Simulation summary

We ran DFT-HSE06 on intermetallic Co$_2$Pd$_2$Cu$_3$ in Imm2 (uniaxial strain ε = -1% along [100]) and found that its magnetic moment is 0.72 μB per atom.
When bilayer lanthanum nickelate in I4/mmm is calculated with optB88-vdW, the magnetic moment is 0.05 μB per atom.
We ran DFT-r2SCAN on intermetallic TiIrCoCu in F-43m (same cell size and shape as TiIrCoAl) and found that its magnetic moment is 0.22 μB per atom.
We ran DFT-PBEsol on Pd$_9$NiSb$_2$ (palladium nickel antimonide) in P4/mmm and found that its magnetic moment is 0.10 μB per atom.
When intermetallic HfCrRuAl in F-43m (up-up-down-down antiferromagnetic order) is calculated with DFT-HSE06, the magnetic moment is 0.00 μB per atom.
We ran DFT-PBEsol on intermetallic FeCo$_2$Ni$_2$ in R3m (-1.5% biaxial strain parallel to (0001)) and found that its magnetic moment is 1.33 μB per atom.
When intermetallic Fe$_4$Co$_2$PtNi$_3$ in Amm2 (at 12 gigapascals) is calculated with DFT-r2SCAN, the magnetic moment is 1.72 μB per atom.
When intermetallic FePd$_3$ in Pmmn (↑↓↑↓ spin order) is calculated with DFT-r2SCAN, the magnetic moment is 0.00 μB per atom. Experimentally, FePd3 (phase not stated) has a saturation moment per atom of 1.09 μB (atomically ordered, extrapolated to 0 K and infinite field, magnetic induction).
We ran DFT (LDA) on U2BiN2 in I4/mmm and found that its magnetic moment is 0.60 μB per atom.
We ran r2SCAN+rVV10 on MnGeTe$_3$ in R-3 (spins antiparallel between neighbouring (0001) planes) and found that its magnetic moment is 0.00 μB per atom.
We ran DFT-HSE06 on RbCuMnTe$_2$ (rubidium copper manganese telluride) in I-4m2 (+2.4% [001] uniaxial strain, lateral dimensions fixed) and found that its magnetic moment is 1.00 μB per atom.
When TmTlTe$_2$ (thulium thallium telluride) in R-3m is calculated with DFT (LDA) (remark: not the ground state), the magnetic moment is 0.39 μB per atom.
We ran optPBE-vdW on intermetallic Rh$_4$Ni$_3$ in Cm and found that its magnetic moment is 0.35 μB per atom.
We ran DFT-PBEsol on intermetallic Fe$_5$Co$_2$ in C2/m (uniaxial strain ε = +1.5% along [010]) and found that its magnetic moment is 2.27 μB per atom.
We ran DFT-HSE06 on intermetallic NbMn$_2$Fe in P4/mmm (same cell size and shape as NbRu$_2$Fe) and found that its magnetic moment is 1.97 μB per atom.
When FrCrS$_2$ (francium chromium sulfide) in R-3m (noncollinear tetrahedral spin configuration) is calculated with DFT-r2SCAN, the magnetic moment is 0.00 μB per atom.
When an isolated sheet of cupric chloride (uniaxial strain ε$_{yy}$ = -1.2%, y in-plane and ⊥ shortest lattice vector) is calculated with DFT (LDA), the magnetic moment is 0.00 μB per atom.
When intermetallic VMnIrNi in Pmmm (same cell size and shape as VMnIrRh) is calculated with DFT-PBEsol (remark: doubtful), the magnetic moment is 0.49 μB per atom.
When FeCo2Ga in Fm-3m (at 6 GPa) is calculated with WC, the magnetic moment is 1.24 μB per atom. Measurements on FeCo2Ga (Fm-3m) at ambient pressure find a saturation moment per atom of 1.29 μB.
We ran DFT (LDA) on intermetallic TaMnNi$_5$Rh in Pmmm (+1.6% [010] uniaxial strain, lateral dimensions fixed) and found that its magnetic moment is 0.50 μB per atom.
When intermetallic Co$_4$Cu$_5$ in I4/mmm is calculated with SOGGA, the magnetic moment is 0.68 μB per atom.
When LaFeSe3 in Pnma (spins alternating (010) planes) is calculated with DFT-PBEsol, the magnetic moment is 0.00 μB per atom.
We ran DFT-HSE06 on CuBa$_2$Fe$_2$N$_3$ (copper barium iron nitride) in C2/c and found that its magnetic moment is 0.00 μB per atom.
When Co6PtPd in Fm-3m is calculated with WC, the magnetic moment is 1.35 μB per atom.